F-43m ZnS(110) on Fm-3m ScN(100) | r2SCAN+rVV10 | work of separation: 0.606 J/m² | shortest distance across: 2.12 Å | interface dipole: 1.59 eV
cubic RbF(100)/rhombohedral NaLuS2(10-14) heterojunction | r2SCAN+rVV10 with HSE06 band edges | valence offset (film less substrate): -4.67 eV | conduction offset (film less substrate): -0.179 eV
Co(0001)/LaAlO3(11−20) interface | r2SCAN+rVV10 (remark: this method failed a lab check: a work of adhesion's change between two substrates) | work of separation: 1.37 J/m² | work of adhesion (at most twice the metal's surface energy): 1.37 J/m² | contact angle: 118 degrees
ZrSi2-type HfGe2(010) on a tetragonal WO3(001) substrate | r2SCAN+rVV10 | shortest distance across: 2.02 Å | interface dipole: -2.07 eV
Ti(10-11)/monolayer ZrS3 junction | r2SCAN+rVV10 with HSE06 band edges (remark: the sheet didn't stay whole; this method failed a lab check: a barrier's change between two contacts, against spectra) | electron barrier: 0.00836 eV | hole barrier: 2.02 eV
Ti3O4 (space group No. 139) | r2SCAN | work of adhesion to Cu(001) by r2SCAN: 0.98 J/m²
fcc Rh(100) on an orthorhombic InS(100) substrate, lattice match 3 | r2SCAN+rVV10 (remark: this method failed a lab check: work of separation) | work of separation: 2.75 J/m²
Ir3Rh2 (space group No. 139) | r2SCAN | density: 18.55 g/cm³ | energy above competing phases: 11 meV/atom | cohesive energy: 6.47 eV/atom | states at Fermi level: 1.09 per eV per atom
Fm-3m K2PtCl6(111) on P21/c Ag2SiS3(10-1), fit 2 | r2SCAN+rVV10 with HSE06 band edges | valence offset (film less substrate): -1.37 eV | conduction offset (film less substrate): -0.956 eV
rhombohedral SrCN2(01-12)/hexagonal WSe2(0001) heterojunction, lattice match 2 | r2SCAN+rVV10 with HSE06 band edges | valence offset (film less substrate): -0.274 eV | conduction offset (film less substrate): 2.72 eV
InSe(0001) (P-6m2) on a rhombohedral KTbS2(0001) substrate | r2SCAN+rVV10 | work of separation: 0.241 J/m² | shortest distance across: 3.49 Å | interface dipole: 2.14 eV
rhombohedral BaGeF6(11-20)/trigonal HfS2(0001) heterojunction | r2SCAN+rVV10 with HSE06 band edges | valence offset (film less substrate): -3.86 eV | conduction offset (film less substrate): 2.84 eV
Si/Si1−xSnx (x = 0.09375) heterojunction on a (001) Si substrate | HSE06 + spin-orbit coupling | electron barrier from the first layer into the second: -0.0290 eV | hole barrier from the first layer into the second: -0.401 eV | calculated first layer's gap: 1.12 eV | calculated second layer's gap: 0.693 eV
Ti3N (space group No. 167) | r2SCAN | bulk modulus: 167 GPa
orthorhombic Si2N2O(110) covered by cubic NiAl(110) | r2SCAN+rVV10 with HSE06 band edges (remark: this method failed a lab check: a barrier's change between two metals on one substrate) | electron barrier: 4.06 eV | hole barrier: 2.59 eV
rhombohedral La4Ti3O12(10-14) on an anti-PbCl2-type Cs2S(100) substrate | r2SCAN+rVV10 | work of separation: 0.940 J/m² | shortest distance across: 2.74 Å | interface dipole: 2.11 eV
Os(0001)/Zr-terminated SrZrO3(010) interface | r2SCAN+rVV10 (remark: this method failed a lab check: a work of adhesion's change between two substrates) | work of separation: 1.58 J/m² | work of adhesion (at most twice the metal's surface energy): 1.58 J/m² | contact angle: 124 degrees
α-Al(111) on a hexagonal MoS2(0001) substrate | r2SCAN+rVV10 | shortest distance across: 2.80 Å | interface dipole: -0.671 eV
monoclinic Ta6S(100) on a cubic PdCu3(110) substrate | r2SCAN+rVV10 | work of separation: 3.74 J/m² | shortest distance across: 2.42 Å | contact potential: -0.512 eV
a-Al0.5Mg0.5O0.76N0.33 deposited on GaN | dielectric-dependent PBE0 (remark: a learned potential made the glass) | calculated insulator gap: 4.75 eV
Fe in contact with InP(110) | r2SCAN with HSE06 band edges (remark: this method failed a lab check: a barrier's change between two contacts on one III–V crystal; this method failed a lab check: a barrier's change between two nitrides or other such compounds on Si or Ge) | electron barrier: 0.295 eV | hole barrier: 1.04 eV [expt.: Fe on InP: Schottky barrier for electrons = 0.55 eV ((110) face, 300 K, n-type, chemically etched surface, I-V)]
tetragonal Pb2ZrTiO6(110) [perovskite (100)] on a zinc-blende BeTe(100) substrate | r2SCAN+rVV10 | shortest distance across: 1.55 Å
hexagonal Ti(10-10) on a tetragonal Ba2ZrO4(001) substrate | r2SCAN+rVV10 (remark: this method failed a lab check: work of separation) | work of separation: 1.77 J/m²
eta-Hf3N2 (space group No. 166) | r2SCAN | density: 13.50 g/cm³ | energy above competing phases: -28 meV/atom | cohesive energy: 7.34 eV/atom | states at Fermi level: 0.25 per eV per atom